DFT results

According to DFT (r2SCAN), the (10-11) surface of Ta7Fe6 (space group R-3m) (12.5 Å film) (remark: doubtful) has a surface energy of 3.0 J/m2. According to MS-B86bl, a (010) slab of Y3BiTe2 (space group C2/m) (film 13.0 angstroms in thickness) (remark: doubtful: it includes the strain energy of another functional's geometry) has a surface energy of 0.6 J/m2. At the MACE-MPA-0 (machine-learned potential) level, a (100) slab of FePt3 (space group I4/mmm) (film 7.7 angstroms in thickness) shows a surface energy of 2.1 J/m2. At the DFT-PBEsol level, a (11-20) slab of calcium zirconate (CaZrO3) (space group R3c) (film 8.4 angstroms in thickness) shows a surface energy of 1.3 J/m2. At the HISS level, a (001) slab of BaPdIn (space group C2/m) (film 22.8 angstroms in thickness) (remark: doubtful: it includes the strain energy of another functional's geometry) shows a surface energy of 0.4 J/m2. At the hybrid DFT (HSE06) level, the (101) surface of Sc2BiO2 (space group I4/mmm) (3.5 Å film) (remark: doubtful: it includes the strain energy of another functional's geometry) shows a surface energy of 0.8 J/m2. According to WC, the (110) surface of ReGaSi (space group P4/nmm) (11.2 Å film) (remark: doubtful: it includes the strain energy of another functional's geometry) has a surface energy of 2.2 J/m2. According to DFT-PBEsol, a (11-20) slab of Sc3S2 (space group R-3m) (film 7.1 angstroms in thickness) has a surface energy of 1.3 J/m2.